Computed values

| compound | symmetry | system | functional | remark | result |
|---|---|---|---|---|---|
| gaseous BaF | - | name: barium monofluoride | binary-encounter-Bethe (BEB) theory on G0W0 levels//ωB97X-D3(BJ) | not checked against measurements; too low, as an outer core shell is left out | σ_ion (total, electron impact, 50 eV) 6.94 Å²; σ_ion (total, electron impact, 70 eV) 6.49 Å²; σ_ion (total, electron impact, 100 eV) 5.83 Å²; σ_ion (total, electron impact, 200 eV) 4.31 Å²; σ_ion (total, electron impact, 500 eV) 2.47 Å²; σ_ion (total, electron impact, 1000 eV) 1.49 Å² |
| amorphous SiO2 slab bearing 4.1 OH per square nanometer of surface | - | band of the antisymmetric deformation of CH3 bonded to C (mixed with the scissor of CH2 bonded to two C; 2 modes per cell) at the reacting site before the step O-H* + O-Si(nPr)Cl2* → (O)2Si(nPr)Cl* + HCl (earlier: Si(nPr)Cl3 binds at O-H and loses Cl as HCl), 1.5 nm² supercell | rev-vdW-DF2 | such values missed their lab check in r2SCAN+rVV10; one small patch, and a learned potential made the glass | harmonic vibrational frequency (intensity-weighted average) 1444 cm-1 |
| bare (-111) surface of monoclinic HfO2 | - | surface Hf atom (bonded to 6 O, and to N of the adsorbate; 1.4 Å below the adsorbate-free surface's top heavy atom; one of 2 alike) beside intact adsorbed benzotriazole, 0.76 nm⁻² coverage | HSE06 ΔSCF on r²SCAN+rVV10 geometries | its lab check passed, but had no case like this; at best metastable, as a reacted form is lower; less sure for a transition metal in a compound | Hf 4f7/2 binding energy shift relative to the substrate peak 0.14 eV |
| indium gallium zinc oxide | R3m | Ti replacing Zn, ordered structure, +2 charge state | r²SCAN + T-matrix | not checked against measurements; the defect's scattering is probably a little low; a charged defect's resonance can depend on the cell's size; the real, disordered material conducts heat much less well | lowest phonon scattering resonance frequency (sharp or broad) from phase-shift analysis 2.5 THz |
| In2O3 with an amorphous structure | - | In atom (with a share of the trapped electrons; neighbours O at 2.15, 2.20, 2.22, 2.32 and 2.48 Å; nearest metal In at 2.82 Å; 3.98 Å from the defect) at interstitial H (charge -1; as a hydroxyl; nearest metals In at 2.5 Å, In at 2.6 Å, In at 2.7 Å, In at 2.8 Å and In at 2.9 Å) | HSE06 on r²SCAN geometries | such values missed their lab check, which had only other elements; a learned potential made the glass; it may ionize in a larger cell; metals trap two of the electrons, and in HSE06 such forms are almost never as stable as charge +1; includes a lasting rearrangement of the glass | QCC C_Q for In-115 311 MHz; electric field gradient asymmetry parameter 0.76 |
| otherwise clean InSb(110) surface | - | reaction H* + H* → H2(g) (recombinative desorption) at two bonded surface atoms (In-H and Sb-H), surface cell area 1.80 nm² | r²SCAN+rVV10 | - | zero-point correction to the activation barrier -0.06 eV; ZPE(separated products) − ZPE(initial state) -0.06 eV |
| diamond cubic silicon | - | pair made of a substitutional Al impurity and a substitutional S impurity, most stable geometry for each charge state | DD-r²SCAN | - | lowest principal value of the elastic dipole tensor for q = +1, EF = E_VBM (positive = expansive) 1.6 eV; intermediate principal value of the elastic dipole tensor (positive = expansive) for charge state +1, Fermi level at the VBM 2.5 eV; largest principal elastic dipole component, q = +1, Fermi level referenced to and set at the VBM (positive sign for lattice dilation) 2.5 eV |
| N2O on Si0.5Ge0.5(100)-(2×1):Cl, one Cl on every dimer atom | - | adsorbed as the whole molecule, 0.82 per square nanometre | r²SCAN+rVV10 | not checked against measurements; one random arrangement of the alloy; at best metastable, as a reacted form is lower in r2SCAN+rVV10 | Ead (negative values indicate attraction to the surface) -0.25 eV |
| elementary step Rh(CH2CHCH2)3* → Rh(CH2CHCH2)2(CH2CHCH)* + H* on H-covered Rh(111) with 5.1 preadsorbed H atoms per nm² | - | 1.57 nm² surface supercell | r²SCAN+rVV10//rev-vdW-DF2 | the same calculation in rev-vdW-DF2 missed its lab check on clean surfaces' barriers; the barrier may be far too high, as the path may not begin at the reactant's lowest pose; the barrier may be too low, as DFT didn't follow the whole path; the slab's lower magnetic state isn't used | forward barrier Ea,fwd, referenced to the adsorbed reactant 1.21 eV; difference in gas-referenced transition-state energy between the covered and clean surfaces (covered − clean) 0.05 eV |
| wurtzite gallium(III) nitride | - | pair made of Cd replacing Ga and Cd replacing Ga, total magnetic moment 2 μB for q = 0 and 1 μB for q = -1 | HSE06 | from an extrapolated curve; such barriers missed their lab check, and real ones can be far lower | classical hole capture barrier at charge -1 from the configuration coordinate diagram 0.03 eV; Eb (Marcus), hole capture, q = -1 0.01 eV |
| cubic diamond (carbon) | - | pair made of a substitutional Sn impurity and interstitial C, charge -1, Cs symmetry, local vibrational mode: the 4th highest of 5 found about its light atoms, mostly of atoms other than the defect's C | r2SCAN | the defect has a further local mode, which wasn't calculated | fraction of the mode's kinetic energy on one C atom 1.32 Å from the defect C atom 0.40; fraction of the mode's kinetic energy on a nearby C atom (largest contribution among 3 such atoms) 0.26; fraction of the mode's kinetic energy on a nearby C atom (2nd largest contribution among 3 such atoms) 0.14; fraction of the mode's kinetic energy on one C atom 1.39 Å from the defect C atom 0.07; fractional contribution of a nearby carbon atom to the kinetic energy of the mode (3rd highest of 3 such contributions) 0.05 |
| vanadium aluminum carbide | P63/mmc | MAX-phase structure | r2SCAN | - | Bader charge of Al on the site beside 6 V and 6 Al -0.26 e; Bader charge of V on the site beside 3 C 1.00 e; Bader charge of C on the site beside 6 V -1.74 e |
| beta-silicon nitride | - | Pd replacing Si, charge +1, spin 1/2, about Cs symmetry, nucleus: N with 2 Si at 1.72 to 1.74 Å and 1 Pd at 1.96 Å, 1.96 Å from the atom with the most spin, mean of 2 alike | r²SCAN on HSE06 geometries | - | ¹⁴N nuclear quadrupole coupling constant 3.45 MHz; ∫(ρ↑ − ρ↓) dV over the atom's Voronoi cell 0.147 electrons |
| single Pt atom adsorbed on Ir(110) | - | - | transition-state theory on PBEsol | the same calculation in r2SCAN+rVV10 missed its lab check on barriers; the prefactor is assumed, and may be tenfold off | rate per path of the adatom exchange mechanism with a surface-layer atom at 25 °C 3.4e-10 s⁻¹; rate per path of the adatom exchange mechanism with a surface-layer atom at 100 °C 7.6e-06 s⁻¹; rate per path of the adatom exchange mechanism with a surface-layer atom at 250 °C 0.69 s⁻¹; rate per path of the adatom exchange mechanism with a surface-layer atom at 400 °C 390 s⁻¹ |
| an SnS-type monolayer of PbSnS2 (Sn and S above, Pb and S below) | - | in a form with no polar shift, on its own relaxed lattice | LDA | not checked against measurements | total energy minus that of the polar form 1.19 meV per 4-atom cell |
| reactant complex of the gas-phase abstraction WH2Cp2 + Br → WHCp2 + HBr | - | doublet spin state | PBE0-D3(BJ)//ωB97X-D3(BJ) | not checked against measurements; strong spin-orbit coupling is left out | enthalpy minus the summed enthalpies of the isolated reactants, all at 298 K -124.5 kJ/mol |
| initially bare NiSi(010), in the setting Pnma, whose b is the shortest axis, after adsorbing 7.1 S per nm² | - | 1.13 nm² cell | r²SCAN+rVV10 | a rebuilt layer, which a real surface needn't reach; from a provisional projection; the starting surface has a lower form | average S–Ni ICOHP of added S atoms bonded to 1 Ni and 2 Si -1.88 eV; ⟨ICOBI⟩_S–Ni bond order for added S with 1 Ni and 2 Si neighbours 0.31; mean ICOHP of S–Si pairs for added S bonded to 1 Ni and 2 Si -5.08 eV; mean ICOBI bond order per S–Si bond for added S bonded to 1 Ni and 2 Si 0.72 |
| near-interface Si dangling bond (back bonds: 2 Si, 1 O) in HfO2 on Si(001) | - | 0.4 Å into the Si from interface 1, the upper (001) face of Si against HfO2, total charge -1, reaction: Si-H + H in a bond of the channel → bare Si + H2 | HSE06 | one path at one site in one model; the bonds that change differ from those named; this method missed its lab check | energy of the initial state relative to the neutral dangling bond alone, H2 in the gas and an electron at the conduction edge of Si -0.32 eV; energy of the transition state relative to the neutral dangling bond alone, H2 in the gas and an electron at the conduction edge of Si 0.82 eV; energy of the final state relative to the neutral dangling bond alone, H2 in the gas and an electron at the conduction edge of Si 0.23 eV |
| rutile (titania) | - | Tc replacing Ti, charge 0, spin 3/2, about D2h symmetry, nucleus: Ti with 6 O at 1.93 to 2.00 Å, 2.98 Å from the atom with the most spin, mean of 2 alike | PBEsol on HSE06 geometries | - | ∫(ρ↑ − ρ↓) dV over the atom's Voronoi cell 0.027 electrons |
| gaseous CoEt(CO)4 | - | name: tetracarbonyl(ethyl)cobalt | binary-encounter-Bethe (BEB) theory on G0W0 levels//ωB97X-D3(BJ) | not checked against measurements | Maxwell-averaged electron ionisation rate coefficient ⟨σv⟩ at Te = 2 eV 4.8e-16 m³/s; Maxwell-averaged electron ionisation rate coefficient ⟨σv⟩ at Te = 3 eV 3.5e-15 m³/s; Maxwell-averaged electron ionisation rate coefficient ⟨σv⟩ at Te = 5 eV 2.2e-14 m³/s; Maxwell-averaged electron ionisation rate coefficient ⟨σv⟩ at Te = 10 eV 1.3e-13 m³/s |
| Si on Hf's site near the interface of HfO2/SiO2 on Si(001) | - | 1.9 Å into the amorphous HfO2 from interface 3, the second interface of SiO2 with HfO2, at a site bonded to 6 O, Fermi level at the VBM of Si, against Si and hcp Hf | HISS | one site in one model; a hybrid's energy for a metal is a doubtful reference; not checked against measurements | defect formation energy E_f for q = 0 2.82 eV |
| Ru(0001), with a quarter layer of O in hcp hollows (2×2) | - | C atom (bonded to 2 H and 2 C) of intact adsorbed CpH, coverage 0.99 per nm² | r²SCAN ΔSCF on r²SCAN+rVV10 geometries | its lab check passed, but had no case like this; a bond of the surface opens | C 1s BE (vs. EF, one-point calibration to experiment) 284.27 eV |
| gaseous YCl2(OSiMe3) | - | name: dichloro(trimethylsiloxo)yttrium | binary-encounter-Bethe (BEB) theory on G0W0 levels//ωB97X-D3(BJ) | not checked against measurements | Maxwell-averaged electron ionisation rate coefficient ⟨σv⟩ at Te = 2 eV 5.1e-16 m³/s; Maxwell-averaged electron ionisation rate coefficient ⟨σv⟩ at Te = 3 eV 4.8e-15 m³/s; Maxwell-averaged electron ionisation rate coefficient ⟨σv⟩ at Te = 5 eV 3.4e-14 m³/s; Maxwell-averaged electron ionisation rate coefficient ⟨σv⟩ at Te = 10 eV 1.8e-13 m³/s |
| antipolar orthorhombic (Pbca) Hf0.5Zr0.5O2 with Mg on 6.25% of the cation sites and compensating vacancies on 3.12% of the O sites | - | clamped to the polar phase's (001) plane at -2% biaxial strain, in its own lowest orientation, one quasi-random Hf15Zr15Mg2O62 cell | PBEsol | not checked against measurements | theoretical bandgap energy (counting any defect levels) 3.7 eV |
| diamond-cubic Ge | Fd-3m | S on Ge's site next to interstitial O, in its lowest form at each charge | HSE06 | a charge isn't stable at this strain | formation energy shift for q = +2 at EF = EV under +2% in-plane biaxial strain on (001), energetically preferred orientation 149 meV |
| non-crystalline In–Ga–Zn oxide with [In]:[Ga]:[Zn] = 1:4:1 | - | O atom (neighbours Ga at 1.84 Å (which has 4 O), Zn at 2.03 Å (4 O), In at 2.07 Å (5 O)), no defects, quench #6, broadening = 1 eV, energy calibrated to expt. ZnO peak | r²SCAN with half a core hole | not checked against measurements; a learned potential made the glass | σ_peak (O K-edge absorption, 1st of 3 peaks) 1.00 Mb; X-ray absorption cross-section σ at the 2nd of 3 O K-edge peaks 0.93 Mb; σ_peak (O K-edge XAS, peak 3 of 3) 0.98 Mb |
| reaction CCCHC(C)O* → CHCC* + CCO* on Al/Cu-terminated η2-CuAl(001) (axes b < c < a) | - | - | rev-vdW-DF2 | a much lower path may exist | carbon–carbon distance in the transition structure (bond being broken) 2.09 angstrom; absolute value of the transition-state imaginary frequency, frozen slab 366 cm-1; net Bader charge of the adsorbate at the transition state -3.39 e; ZPVE correction to the forward barrier height -0.08 eV |
| Ge dangling bond back-bonded to three O atoms near the GeO2/Ge(001) interface | - | 3.7 Å into the amorphous GeO2 from interface 2, total charge 0, reaction: Ge-H + NH3 → Ge-NH2 + H2 | r²SCAN+rVV10 | one path at one site in one model; the bonds that change differ from those named; the products have a lower arrangement; not checked against measurements | final-state energy relative to the isolated neutral passivated site and gas-phase NH3 0.10 eV |
| amorphous indium gallium oxide with an atomic In:Ga ratio of 1:5 | - | O atom (bonded to 3 Ga at 1.82 to 1.97 Å) (the lower in coupling of 2 such), defect-free, melt-quenched sample 7 | LAK on r²SCAN geometries | such values missed their lab check; a learned potential made the glass; the sign means little, as η is near 1 | ¹⁷O QCC (C_Q) -4.91 MHz |
| cobalt | P63/mmc | freestanding (0001) thin film (t = 3.96 nm), 20-layer slab at 300 K, current in the [11-20] direction | RPBE on rescaled PBEsol geometries | not checked against measurements | G_ball/W (ΔEF = -0.2 eV) 52.9 G₀/nm; G_ball/W (ΔEF = -0.1 eV) 54.7 G₀/nm; G_ball/W (ΔEF = +0.1 eV) 57.5 G₀/nm; G_ball/W (ΔEF = +0.2 eV) 60.4 G₀/nm |
| reaction of HF with SiF3–OSi(OH)3 (model compound for SiO2) that cleaves the Si–O linkage in aqueous solution | - | 2 additional explicit water molecules, 1 M etchant, associative pathway, not the lowest path found | ωB97M-V/C-PCM//B3LYP-D4 | this method missed its lab check | Gibbs energy of activation at 25 °C taken as the largest increase from the reactants or any preceding minimum 56.0 kJ/mol |
| wurtzite aluminum nitride | - | pair made of C replacing N and a vacancy on the Al sublattice, total magnetization (μB): 0 for q = 0, 1 for q = -1, metastable minimum for q = 0 | DD-r²SCAN + one-dimensional multiphonon theory with HSE06 coupling | one charge is never the lowest (negative U); the same atoms are lower as another defect; a lower electronic state was found; the carrier changes its orbital on the way; other routes probably dominate; such values missed their lab check badly, and real capture can be far faster | direct multiphonon hole capture cross-section at 300 K, charge state -1 3.1e-15 cm² |